Simulation summary

Co$_{2}$Te$_{2}$ClBr (Pmm2, orthorhombic) by r²SCAN (remark: doubtful: it includes the strain energy of another functional's geometry) → E$_{f}$ -0.4 eV/atom
NbTiSi$_{4}$ (C2/m, monoclinic), (001) face, 21.5 Å film by SCAN+rVV10 → DOS within ~0.2 eV of E$_{F}$ 0.403 states/eV per atom
Zn$_{2}$Cd$_{3}$MgO$_{6}$ (R3, rhombohedral), Ag substituting for Cd, 1 in 12 by HSE06 → lattice parameter a 5.866 angstrom, c lattice constant 16.86 angstrom, average distance from the dopant site to its 4 nearest neighbors 2.178 angstrom, per-atom volume change ΔV/V$_{0}$ -0.466 %
Rh$_{3}$ZrY$_{2}$ (P-3m1, trigonal), (10-10) face, 16.3 Å film by PBEsol → surface energy γ 1.4 J/m2
InKCs$_{2}$Br$_{4}$ (P2/m, monoclinic), neutral native K interstitial, 32-atom cell, from the pure elements by vdW-DF-cx (remark: doubtful: it includes the strain energy of another functional's geometry) → defect formation energy 0.7 eV
Cu2ZnSnS4 (I-42m), Ru substituting for Cu, 1 in 8 by HSE06 → theoretical widest gap in the density of states around E$_{F}$ 0.790 eV, theoretical ε(lowest unoccupied) − ε(highest occupied) 0.790 eV, net spin magnetic moment per cell 3 Bohr magnetons, maximum local spin moment 2.020 Bohr magnetons
SrAgIn2Sn (I4mm), (100) surface, 4.6 Å film by PBEsol → mean NN distance 2.930 angstrom, vertical distance between the film's topmost and bottommost nuclei 2.620 angstrom, minimum distance between any two atoms 2.823 angstrom
NiPd$_{3}$Ca$_{2}$As$_{4}$ (P-4m2, tetragonal), neutral Ni-on-As antisite defect (site 2 of 3), 30-atom cell, from the pure elements by HSE06 (remark: doubtful: it includes the strain energy of another functional's geometry) → defect formation energy 0.7 eV